First-principles data

When the (1 1 0) surface plane of Mg-Sc-Pt-Au compound MgScPtAu (F-43m) (film thickness 4.6 Å) is calculated with r2SCAN+SOC, the work function is 3.80 eV.

When the (0 1 0) surface plane of Ti-Ir compound Ti3Ir (Immm) (film thickness 8.8 Å) is calculated with HSE03, the work function is 4.48 eV.